Compound  Symmetry  System  Method  Remark  Result
VN  P-6m2, No. 187  Ge_V, element-rich limits at μi = μi(pure element) or where a vacancy formation energy reaches zero, other compounds neglected  r²SCAN  not checked against measurements  dissolution energy of Ge from bulk Ge (V-rich) 5.88 eV; dissolution energy of Ge from bulk Ge (N-rich) 3.17 eV
HfN  Fm-3m, No. 225  C at a vacancy trap on the N sublattice, C neighboring 6 Hf, incl. N vacancy formation, μ_C from CH4 with H2 as product, μ_N from pure N  r²SCAN  not checked against measurements  heat of solution without zero-point correction 2.38 eV; heat of solution with zero-point correction 1.83 eV
NiSi  Pnma, No. 62  Ir_Ni, element-rich limits at μi = μi(pure element) or where a vacancy formation energy reaches zero, other compounds neglected  PBEsol on r2SCAN geometries  not checked against measurements  dissolution energy of Ir from bulk Ir (Ni-rich) -0.29 eV; dissolution energy of Ir from bulk Ir (Si-rich) -1.47 eV
amorphous Ga2O3  -  one N2 molecule, at one cell's lowest site, centred 2.12 Å from the nearest atom of the undisturbed glass, closest contact N to O 2.47 Å  r2SCAN+rVV10  not checked against measurements; a learned potential made the glass  solution energy (relative to the free gas, negative if bound) 0.89 eV; ZPE correction to the solution energy 0.07 eV
TiC  Fm-3m  In on Ti's site  r²SCAN  not checked against measurements  dissolution energy of In with elemental bulk In and Ti as reference states 6.94 eV
V2N  P-31m, No. 162  Ge_N, lowest-energy inequivalent site, rich limits bounded by the elemental phases or spontaneous vacancy formation, competing compounds not considered  r²SCAN  not checked against measurements  dissolution energy of Ge from bulk Ge (V-rich) 3.08 eV; dissolution energy of Ge from bulk Ge (N-rich) 6.37 eV
W2C  P-31m, No. 162  O at a vacancy trap on the C sublattice, energetically preferred C site, O adjacent to 4 W and 2 C, includes forming the vacancy, O2 gas as the oxygen source, removed atom going to pure carbon  PBEsol on rescaled r2SCAN geometries  not checked against measurements  heat of solution without zero-point correction -0.95 eV; ZPE-corrected solution energy (ZPE from r2SCAN) -0.88 eV
iron interstitial in hydrogenated SiCN glass, 39 at.% hydrogen  -  net charge +1, Fermi energy at midgap, cell average over ground-state sites  DD-PBE0 on r2SCAN geometries  not checked against measurements; the glass is a bond-switching model; the glass settled further in some cells  solution energy relative to a free iron atom -1.22 eV
Ti5Si3  P63/mcm, No. 193  Br at a vacancy trap on the Ti sublattice, minimum-energy V_Ti site, Br neighbors: 5 Ti + 3 Si, incl. E_f(V_Ti), μ_Br from Br2(g), μ_Ti from elemental Ti  PBEsol on rescaled r2SCAN geometries  not checked against measurements  heat of solution without zero-point correction 2.03 eV; ZPE-corrected solution energy (ZPE from r2SCAN) 2.06 eV
interstitial Mg in borosilicate glass at 4 B : 15 Si  -  net charge +1, Fermi energy at midgap, cell average over ground-state sites  DD-PBE0 on r2SCAN geometries  not checked against measurements; the glass is a bond-switching model  solution energy relative to a free magnesium atom -1.41 eV
amorphous MgSiO3 network  -  one Kr atom, most stable site in a single supercell, center 2.3 Å from the nearest unperturbed host atom, shortest guest–host distance d(Kr–O) = 2.71 Å  rev-vdW-DF2 on r2SCAN+rVV10 geometries  not checked against measurements; a learned potential made the glass  solution energy (relative to the free gas, negative if bound) 1.28 eV
amorphous SnO2 network  -  one H2O molecule, most stable site in a single supercell, center 2.3 Å from the nearest unperturbed host atom, shortest guest–host distance d(H–O) = 1.38 Å  PBE0-D3(BJ) on r2SCAN+rVV10 geometries  not checked against measurements; a learned potential made the glass; for the intact gas, which may also react with the glass  solution energy (relative to the free gas, negative if bound) -1.26 eV
an extra Ga atom in amorphous Ta2O5  -  charge +3, Fermi level at mid-gap, mean over cells' lowest sites  r²SCAN  not checked against measurements; a learned potential made the glass  solution energy with respect to elemental bulk Ga -2.43 eV; solution energy relative to a free gallium atom -5.27 eV
Ni3Si  Pm-3m  Ca on Si's site  RPBE on r2SCAN geometries  not checked against measurements  dissolution energy of Ca with elemental bulk Ca and Si as reference states 3.10 eV
Nb2N  P-31m  interstitial F, most stable site, F taken from F2 gas  RPBE on rescaled r2SCAN geometries  not checked against measurements  heat of solution without zero-point correction -0.03 eV; ZPE-corrected solution energy (ZPE from r2SCAN) 0.02 eV
Ta  Im-3m  interstitial Br, most stable site, Br next to 6 Ta, Br taken from Br2 gas  r²SCAN  not checked against measurements  heat of solution without zero-point correction 3.74 eV; heat of solution with zero-point correction 3.78 eV
interstitial In atom in densified a-SiO2  -  net charge +1, Fermi energy at midgap, cell average over ground-state sites  HSE06 on r2SCAN geometries  not checked against measurements; the glass is a bond-switching model  solution energy relative to a free indium atom -1.85 eV
Ti2AlC  P63/mmc, No. 194  P at a vacancy trap on the Ti sublattice, P coordinated by 5 Ti and 7 Al, one Al displaced from its site onto the Ti sublattice, vacancy formation energy included, P referenced to P2 gas and removed Ti to elemental Ti  RPBE on rescaled r2SCAN geometries  not checked against measurements  heat of solution without zero-point correction 0.61 eV; ZPE-corrected solution energy (ZPE from r2SCAN) 0.61 eV
Ta2N  P-31m, No. 162  Ge_Ta  optB86b-vdW on r2SCAN geometries  not checked against measurements  dissolution energy of Ge with elemental bulk Ge and Ta as reference states 3.20 eV
Pd2Si  P-62m, No. 189  Au_Si, lowest-energy inequivalent site, rich limits bounded by the elemental phases or spontaneous vacancy formation, competing compounds not considered  PBEsol on r2SCAN geometries  not checked against measurements  dissolution energy of Au from bulk Au (Pd-rich) -0.02 eV; dissolution energy of Au from bulk Au (Si-rich) 2.27 eV
PtAl2  Fm-3m, No. 225  P at a vacancy trap on the Al sublattice, P coordinated by 4 Pt and 6 Al, vacancy formation energy included, P referenced to P2 gas and removed Al to elemental Al  PBEsol on rescaled r2SCAN geometries  not checked against measurements  heat of solution without zero-point correction -0.45 eV; ZPE-corrected solution energy (ZPE from r2SCAN) -0.43 eV
amorphous GeSe2 network  -  one NH3 molecule, most stable site in a single supercell, center 2.62 Å from the nearest unperturbed host atom, shortest guest–host distance d(N–Ge) = 2.25 Å  PBE0-D3(BJ) on r2SCAN+rVV10 geometries  not checked against measurements; a learned potential made the glass  solution energy (relative to the free gas, negative if bound) -0.57 eV
ZrSi2  Cmcm  F trapped at a vacancy of Zr, F next to 1 Si, host Si displaced off the lattice sites, including the vacancy's formation, F taken from HF with release of H2, removed Zr referred to the pure element  r²SCAN  not checked against measurements  heat of solution without zero-point correction 4.31 eV; heat of solution with zero-point correction 4.26 eV
amorphous As2Se3 network  -  one H2O molecule, most stable site in a single supercell, center 3.11 Å from the nearest unperturbed host atom, shortest guest–host distance d(H–Se) = 2.57 Å  r2SCAN+rVV10  not checked against measurements; a learned potential made the glass  solution energy (relative to the free gas, negative if bound) -0.65 eV; ZPE correction to the solution energy 0.06 eV
RuTi  Pm-3m  Ca on Ti's site, rich limits set by the pure elements or spontaneous vacancies, ignoring other compounds  PBEsol on r2SCAN geometries  not checked against measurements; may not be converged with the cell's size  dissolution energy of Ca from bulk Ca (Ru-rich) 1.30 eV; dissolution energy of Ca from bulk Ca (Ti-rich) 2.81 eV
IrSi  Pnma, No. 62  Cr_Ir, element-rich limits at μi = μi(pure element) or where a vacancy formation energy reaches zero, other compounds neglected  PBEsol on r2SCAN geometries  not checked against measurements  dissolution energy of Cr from bulk Cr (Ir-rich) 1.12 eV; dissolution energy of Cr from bulk Cr (Si-rich) -0.34 eV
additional titanium atom in an amorphous Si-rich SiN:H matrix with 13 atomic percent hydrogen  -  net charge +3, Fermi energy at midgap, cell average over ground-state sites  r2SCAN+rVV10 on r2SCAN geometries  not checked against measurements; the glass is a bond-switching model; the guest binds to a flaw of the glass in some cells  solution energy with respect to elemental bulk Ti 3.47 eV; solution energy relative to a free titanium atom -1.41 eV
WSi2  I4/mmm  V on Si's site, rich limits set by the pure elements or spontaneous vacancies, ignoring other compounds  PBEsol on r2SCAN geometries  not checked against measurements; may not be converged with the cell's size  dissolution energy of V from bulk V (W-rich) 1.42 eV; dissolution energy of V from bulk V (Si-rich) 2.09 eV
amorphous MgAl2O4 network  -  one Ar atom, most stable site in a single supercell, center 2.36 Å from the nearest unperturbed host atom, shortest guest–host distance d(Ar–Mg) = 2.55 Å  r2SCAN on r2SCAN+rVV10 geometries  not checked against measurements; a learned potential made the glass; bonds of the glass change  solution energy (relative to the free gas, negative if bound) 0.99 eV
interstitial Mn in organosilicate glass (SiCOH) with a methyl-to-Si ratio of 1  -  net charge +2, Fermi energy at midgap, cell average over ground-state sites  DD-PBE0 on r2SCAN geometries  not checked against measurements; the glass is a bond-switching model  solution energy relative to a free manganese atom -0.95 eV
an extra Co atom in amorphous Y2O3  -  charge +2, Fermi level at mid-gap, mean over cells' lowest sites  DD-PBE0 on r2SCAN geometries  not checked against measurements; a learned potential made the glass; the glass settled further in some cells  solution energy relative to a free cobalt atom -3.76 eV
Ti  P63/mmc, No. 194  Ru_i  optB86b-vdW on r2SCAN geometries  not checked against measurements  Ru defect formation energy (reference: elemental bulk Ru) 0.89 eV